First-principles data

Cu7Ge3 (space group C2/m) by r²SCAN => PDOS(EF) of copper 3d orbitals per eV per atom of Cu 0.11, PDOS(EF) of germanium 4s orbitals per eV per atom of Ge 0.097, PDOS(EF) of germanium 4p orbitals per eV per atom of Ge 0.40
Ba₆SrCa₈ (space group R3̄) by r²SCAN => PDOS(EF) of barium 5d orbitals per eV per atom of Ba 0.77, PDOS(EF) of strontium 4d orbitals per eV per atom of Sr 0.49, PDOS(EF) of calcium 3d orbitals per eV per atom of Ca 0.36